Simulation summary

TaWV2S8 [No. 156] / HSE06+D3(BJ) / volume per atom 17.0 Å³/atom
Ti6Mn4FeRu [No. 139] / PET-OMat-S (machine-learned potential) / volume per atom 13.5 Å³/atom